## tantalum(V) oxide [#65]
PET-OMat-S (machine-learned potential) results
total energy with respect to the I4/mmm structure: -122.8 meV atom⁻¹

## Mo3Te8W [#187], under uniaxial strain of +3% in the [0001] direction
rSCAN results
theoretical E_gap: 0.84 eV

## BrHg2P [#156], same cell size and shape as Hg2AsBr
TPSS results
theoretical E_gap: 0.00 eV

## InS2Ta [#187], under uniaxial strain of +1.5% in the [1-100] direction, other dimensions fixed
PET-OMAD-S (machine-learned potential) results
E(ε) − E(0): 1.932 meV atom⁻¹
uniaxial tensile stress (negative in compression): 1.987 GPa

## Bi2GeTe4, two-dimensional structure
WC results
theoretical Eg (direct): 1.140 eV

## Cr3NSn [#166], (11-20) biaxial strain, ε∥ = -3%, ε⊥ = 0
PBE results
magnetic moment per atom: 0.00 Bohr magnetons per atom

## CdMnTe2 [#8], under uniaxial strain of +3% in the [100] direction, other dimensions fixed
PBE results
magnetic moment per atom: 0.00 Bohr magnetons per atom

## Cd2HgS2Se [#156]
PBEsol results
a-axis lattice constant: 4.196 Å
cell length c: 10.29 Å
mass per unit volume: 6.016 g/cm³
avg. NN distance rNN: 2.552 Å
shortest S–neighbor distance in the first coordination shell: 2.534 Å
longest S–X distance (X = first-shell neighbor): 2.546 Å

## cadmium titanium oxide [#161]
PBE results
mass per unit volume: 5.902 g/cm³
avg. NN distance rNN: 1.948 Å
a-axis lattice constant: 5.400 Å
cell length c: 13.92 Å
avg. NN distance at the Cd site (6 neighbors): 2.363 Å
lab value: CdTiO3 (orthorhombic, Pnma): density 6.5 g/cm³ (298 K)

## Hg2AsF [P3m1]
PBEsol results
cell volume per atom: 22.8 A^3/atom

## AlGa3O6 [#146], under biaxial strain of -1.5% in the (0001) plane
PET-OMat-S (machine-learned potential) results
cell volume per atom: 9.6 A^3/atom

## c-boron nitride
r2SCAN results
harmonic mean of the directional hole effective masses: 0.503 m_e